Compound, Space group, Functional, E_VBM − E_VBM(opposite spin) [eV], Opposite-spin conduction band edge above the CBM [eV]
rhombohedral HgMn3O7, R-3, r2SCAN+U, 0.43, 0.78
triclinic CrTi6O12, P-1, r2SCAN+U, 2.83, 0.23
RbK2GdV2O8, P-3m1, r2SCAN meta-GGA, 0.00, 0.12
trigonal NaMo(SO4)2, P-3, r2SCAN+U, 1.27, 0.19
LiBaCeBr6, P-31c, r2SCAN+U, 1.40, 0.86
Cs6ZnCoO5, Cm, r2SCAN+U+rVV10, 0.20, 0.15
Rb3AcU2Te6, C2/m, r2SCAN+rVV10, 1.51, 0.29
monoclinic Na3MoF7, Cm, r2SCAN+U, 2.13, 0.81
cubic EuMgRuH6, F-43m, r2SCAN meta-GGA, 2.76, 0.09
monoclinic BaNpO2(PO4)·H2O, P21/c, r2SCAN+U, 0.07, 0.06
rhombohedral Co2Fe3Cr(PO4)6, R3, r2SCAN+U, 0.16, 2.15
monoclinic ScPaVO6, C2, r2SCAN meta-GGA, 1.62, 0.58
rhombohedral Ag6NiF8, R-3, r2SCAN+U, 0.07, 0.02
monoclinic Sr2Ni(PO4)2, P21/c, r2SCAN+U, 0.21, 0.24
orthorhombic CeEuAgTe3, Cmcm, r2SCAN+rVV10, 0.79, 0.22
rhombohedral Cs2TlVF6, R-3m, r2SCAN+U, 1.95, 1.20